Calculated properties

- AlZnMg6 (space group P4/mmm, tetragonal): r²SCAN mass density 2.459 g/cm³, ⟨d_NN⟩ 3.045 Å, lattice constant a 4.308 Å, lattice constant c 8.668 Å, average of the 12 shortest interatomic distances from the Zn site 3.045 Å
- In2GaAlO6 (space group Cm), +0.5% biaxial strain in the (010) plane: PBEsol electron effective mass m* 0.23 mₑ
- AlGaN2 (space group C2/m, monoclinic): PBEsol hole effective mass (harmonic mean over directions) 0.633 mₑ
- PtTiGe (space group P4/nmm, tetragonal), (001) in-plane biaxial strain of +2.25%: LDA (VWN) density of states within about 0.2 eV of the Fermi energy 0.430 states/eV per atom